First-principles data

Q: What does vdW-DF2 give for a Sc_{Sr} center in ordered Sr0.5Ca0.5ZnSn [P3m1, no. 156] (1 in 4)?
A: The DOS within ~0.4 eV of EF is 0.299 states/eV per atom.

Q: What does DFT (r2SCAN) give for an As_{Si} center (5-fold site) in SrPdSi3 [I4mm, no. 107] (1 in 27)?
A: The DOS within ~0.4 eV of EF is 0.311 states/eV per atom.

Q: What does DFT (PBEsol) give for a Hg_{Zn} center in PdAu2Cu2Zn2 [C2/m, no. 12] (1 in 8)?
A: The DOS within ~0.4 eV of EF is 0.309 states/eV per atom.

Task: estimate the WC result for a free-standing 2D crystal of Hf2TiSe2Te4 (remark: doubtful).
Answer: DOS within ~0.4 eV of EF 0.292 states/eV per atom

Task: estimate the r2SCAN+rVV10 result for a Co_{Cu}[0] center (next to 8 Al, 5 Cu and 1 Ru) in Ru2CoCu2Al5 [P4mm, no. 99] (40-atom cell).
Answer: DOS within ~0.4 eV of EF 0.424 states/eV per atom and near-EF spin polarization -7.16 %

Task: estimate the SCAN+rVV10 result for Ni7AgB4 [Immm, no. 71] (close pair).
Answer: DOS within ~0.4 eV of EF 0.556 states/eV per atom

Task: estimate the DFT (r2SCAN) result for a v_{Ta}[0] center (site 2 of 2) in Ta2NbV3N6 [P-6, no. 174] (36-atom cell).
Answer: DOS within ~0.4 eV of EF 0.265 states/eV per atom

Q: What does DFT (PBEsol) give for S substituting for B in Mn2B [I4/mcm] (1 in 8)?
A: The DOS within ~0.4 eV of EF is 1.041 states/eV per atom.

Q: What does DFT (LDA) give for a P_{Te} center (site 1 of 4) in WTiMo2Te8 [P-6m2, no. 187] (1 in 24)?
A: The DOS within ~0.4 eV of EF is 0.344 states/eV per atom.

Task: estimate the r2SCAN+rVV10 result for a Mo_{W} center in WCrO4 [Cmmm, no. 65] (1 in 4) (remark: not the ground state; doubtful: the cells may differ in a second way, such as a distortion that only some of them made, so their differences needn't come from the stated change).
Answer: DOS within ~0.4 eV of EF 0.155 states/eV per atom, near-EF spin polarization 52.58 % and net magnetic moment of the simulation cell (spin only) 14 Bohr magnetons

Q: What does hybrid DFT (HSE06) give for a Ga_{Sc}[0] center in ScV2Ga4 [I4/mmm, no. 139] (28-atom cell)?
A: The DOS within ~0.4 eV of EF is 0.376 states/eV per atom.

Task: estimate the optB88-vdW result for a neutral Pt-on-W antisite in W2Mo7Pt3 [Pm] (24-atom cell).
Answer: DOS within ~0.4 eV of EF 0.783 states/eV per atom

Q: What does DFT (PBEsol) give for VMnRuZn [F-43m, no. 216] (remark: doubtful)?
A: The DOS within ~0.4 eV of EF is 0.709 states/eV per atom, the near-EF spin polarization is -65.75 % and the maximum spin magnetic moment on a single atom is 2.269 Bohr magnetons.

Q: What does DFT (PBEsol) give for CaMg14Hf [P4/mmm, no. 123]?
A: The DOS within ~0.4 eV of EF is 0.575 states/eV per atom.

Task: estimate the MVS result for Zr4BN2 [P2_1/m, no. 11] (remark: doubtful: the average over energy may be far from the value at the Fermi level itself, and can even change the other way).
Answer: DOS within ~0.4 eV of EF 0.384 states/eV per atom

Q: What does hybrid DFT (HSE06) give for LaAg2AlIn [P4/mmm, no. 123]?
A: The DOS within ~0.4 eV of EF is 0.488 states/eV per atom.